DFT results

compound, space group, case, functional, calculated electronic band gap [eV]
rhombohedral GaAl3SbAs3, R3m, "uniaxially strained by -3.6% along [1-100], zero transverse strain", M08-HX, 2.60
tetragonal Au2In2SnSb, P-4m2, -, HISS, 0.00